First-principles data

Compound, Symmetry, System, Functional, Remark, Result
MgRh6As4, P-6m2, r2SCAN structure, PBEsol + Boltzmann transport with a constant mean free path, the same calculation in r2SCAN missed its lab check, "ordinary low-field Hall coefficient RH for B ∥ a at 295 K (negative for electrons) -0.381 ×10⁻¹⁰ m³/C; low-field ordinary Hall coefficient RH at 295 K for B ∥ c 8.58 ×10⁻¹⁰ m³/C; 295 K ordinary Hall coeff. (low field, avg. over directions, − for electrons, + for holes) 2.61 ×10⁻¹⁰ m³/C"
protolysis reaction RhCl(CO)2(g) + (CH3)3CNH2(g) → Rh((CH3)3CNH)(CO)2(g) + HCl(g), -, -, r2SCAN-D4//ωB97X-D3(BJ), the same calculation in ωB97M-V missed its lab check on transition metals' reaction enthalpies, 298 K reaction enthalpy 55.3 kJ mol⁻¹
MoNi4, I4/m, r2SCAN structure, r²SCAN, -, ⟨vF⟩ 2.37 ×10⁵ m/s
"C-substituted Si3Ge (P-4m2, 2.08% of Si atoms replaced, dopant density 7.5×10²⁰ cm⁻³)", -, "ordered alloy, periodic array of neutral dopants, site beside 4 Si, at the undoped r2SCAN lattice, site symmetry -42m", r²SCAN, "not checked against measurements; another form is close in energy, and other methods may prefer it", average C nearest-neighbor distance 2.026 Å; off-site displacement of the carbon atom 0.00 Å; average bond length of the replaced host atom before doping 2.362 Å; average relative change in lattice parameter for an unconstrained cell -0.629 %; eigenstrain along the c axis -0.620 %; strain normal to the c axis if the cell were allowed to relax -0.634 %
titanium trialuminide, I4/mmm, D0₂₂ phase, r²SCAN, not checked against measurements, bulk ballistic conductance per unit area along [001] at 300 K 0.500 ×10¹⁵ S/m²
near-interface Hf_Ga plus H in an a-Al2O3/a-InGa3Zn2O8 stack, -, distance from interface 1 into the amorphous InGa3Zn2O8: 2.2 Å, HSE06, one site in one model; not checked against measurements, "binding energy versus interstitial H 5.5 Å into amorphous InGa3Zn2O8, positive if bound, p-type limit with EF at the a-InGa3Zn2O8 VBM -0.18 eV; binding energy relative to interstitial H 5.5 Å into amorphous InGa3Zn2O8, bound positive, midgap Fermi level of amorphous InGa3Zn2O8 -0.18 eV; H dissociation energy to interstitial H 5.5 Å into a-InGa3Zn2O8, EF at the CBM of a-InGa3Zn2O8 -0.18 eV"
B4 V1 Y1, Pbam, r2SCAN-optimized geometry with lattice parameters c < a < b, r2SCAN + spin-orbit coupling, -, "ρ₀λ product along a (constant mean free path approximation) 73.4 ×10⁻¹⁶ Ω m²; resistivity–mean free path product for transport along b, constant-λ approximation 41.6 ×10⁻¹⁶ Ω m²; resistivity–mean free path product for transport along c, constant-λ approximation 31.8 ×10⁻¹⁶ Ω m²; resistivity × mean free path (constant MFP, based on direction-averaged conductivity) 43.4 ×10⁻¹⁶ Ω m²"
amorphous HfO2 with 6.7 OH per nm², -, "surface Hf atom (bonded to 6 O, and to Cl of the adsorbate; 3.3 Å below the adsorbate-free surface's top heavy atom) beside intact adsorbed AlCl3, coverage 0.84 per nm²", HSE06 ΔSCF on r2SCAN+rVV10 geometries, "its lab check passed, but had no case like this; one small patch, and a learned potential made the glass; its calibration, in a metal, may not carry over; a bond of the surface opens; less sure for a transition metal in a compound", "EB(Hf 4f7/2) (adsorbate-free surface E_vac = 0, calibrated to one experimental line) 20.85 eV"
gaseous Te(CF3)Cl, -, name: chloro(trifluoromethyl)tellurium, r2SCAN-D4//ωB97X-D3(BJ), not checked against measurements, IE_v 9.03 eV; adiabatic ionisation energy 8.88 eV; electron affinity (vertical) 1.02 eV; adiabatic electron affinity EA_ad 2.15 eV; VDE (anion) 3.46 eV
Mo(110) (clean surface), -, "reaction Mo(NtBu)2(NMe2)2 → Mo(NtBu)(NMe2)2* + NtBu* (Mo(NtBu)2(NMe2)2 = bis(tert-butylimido)bis(dimethylamido)molybdenum) at a full inhibitor layer of trimethoxy(propyl)silane (bound by Si(nPr)(OMe)3 → SiC5H13O2* + CH2O* + ½ H2; 2.0 per nm²), slab cell with a surface area of 1.54 nm²", rev-vdW-DF2//r2SCAN+rVV10, "not checked against measurements; from a constrained structure, not a true saddle; its electronic state is in doubt", "ETS relative to the separated reactants 6.34 eV; activation barrier from the adsorbed state 7.10 eV; change in transition-state energy due to the inhibitor (inhibited − uninhibited, most favorable site on each) 10.54 eV"
"Ti(CH3)Cl3 + SiH2 → Ti(SiH2CH3)Cl3 (insertion, gas phase)", -, -, r2SCAN-D4//ωB97X-D3(BJ), the same calculation in ωB97M-V missed its lab check on transition metals' reaction enthalpies, 298 K reaction enthalpy -239.1 kJ mol⁻¹
a-InGaZnO4 (cooling rate 3 K/ps), -, "In atom (bonded to 5 O; to 6 O without the defect; 2.54 Å from the defect) at interstitial H (charge +1; as a hydroxyl; nearest metals Ga at 2.3 Å, In at 2.5 Å, In at 2.8 Å, In at 3.1 Å and Zn at 3.2 Å)", HSE06 on r2SCAN geometries, "such values missed their lab check, which had only other elements; a learned potential made the glass", quadrupole coupling constant C_Q of ¹¹⁵In -136 MHz
gaseous GaMe3(PH3), -, name: trimethyl(phosphine)gallium, binary-encounter-Bethe (BEB) theory on Hartree-Fock orbitals with an ωB97M-V threshold, not checked against measurements, Maxwellian EII rate coefficient at kT_e = 2 eV 5.6e-16 m³/s; Maxwellian EII rate coefficient at kT_e = 3 eV 4.1e-15 m³/s; Maxwellian EII rate coefficient at kT_e = 5 eV 2.5e-14 m³/s; Maxwellian EII rate coefficient at kT_e = 10 eV 1.3e-13 m³/s
gas-phase dissociative electron attachment e⁻ + GaF3(OMe2) → GaF2(OMe2) + F⁻, -, -, PBE0-D3(BJ)//ωB97X-D3(BJ), not checked against measurements, thermochemical threshold at 0 K 2.18 eV
"metal–ferroelectric–metal stack (P4mm BaTiO3 (001) film, NiAl (001) electrodes with Ni termination, short-circuited)", -, "16 cation planes thick, ending in TiO2 below and BaO above, CsCl-type NiAl strained to fit the film, abrupt single-domain model, polarized toward the top interface, reached by spontaneous reversal from the opposite polarity, planes counted from the interface that the polarization points away from", r2SCAN+rVV10, not checked against measurements, out-of-plane polar cation–anion displacement in cation layer 13 0.14 Å; out-of-plane polar cation–anion displacement in cation layer 14 0.12 Å; out-of-plane polar cation–anion displacement in cation layer 15 0.14 Å; out-of-plane polar cation–anion displacement in cation layer 16 0.11 Å
"Cl-covered Si(001)-2×1, with one Ge atom just under the site", -, "reaction SiCl2(g) + Cl* → SiCl3* (insertion in a surface bond) at a surface Si atom, 2.36 nm² cell", ωB97M-V//r2SCAN+rVV10, not checked against measurements, "E_ads before reaction (negative = bound) -0.31 eV; energy of reaction, from isolated reactants to product -1.50 eV"